{"formula": "SrN6", "sg": "Fddd", "case": "S substituting for N (3-fold site), 1 in 36", "xc": "SCAN+rVV10", "net spin moment of the cell [μB]": 1, "largest spin moment on one atom [μB]": 0.300}
{"formula": "Ca5ZnO6", "sg": "C2/m", "case": "(010) surface, 14.9 Å film", "xc": "DFT (r2SCAN)", "electron affinity [eV]": 1.08}
{"formula": "Hf3Si2", "sg": "P4/mbm", "case": "Rh substituting for Si, 1 in 12", "xc": "HSE12s", "density of states within about 0.4 eV of the Fermi level [states/eV per atom]": 0.562}
{"formula": "CdHgS2", "case": "slab model of the (100) surface, roughly 10 Å in thickness, a {110} face of the cubic parent, outermost sulfur substituted with tellurium", "xc": "sX-LDA", "calculated smallest direct gap [eV]": 0.958}
{"formula": "InMgPdTi", "sg": "#99", "xc": "PET-OMat-S (machine-learned potential)", "bulk modulus [GPa]": 75}
{"formula": "mu-Ni6Ta7", "case": "(10-11) surface plane, film thickness 12.5 Å", "xc": "HISS", "density of states within about 0.2 eV of the Fermi level [states/eV per atom]": 0.644}
{"formula": "Al2BaSr", "sg": "#63", "case": "(110) surface plane, film thickness 4.4 Å", "xc": "DFT-PBEsol", "density of states within about 0.2 eV of the Fermi level [states/eV per atom]": 0.785}
{"formula": "SeSnTeZn", "sg": "#186", "xc": "r2SCAN-L", "remark": "doubtful: it includes the strain energy of another functional's geometry", "formation energy [eV/atom]": -0.41}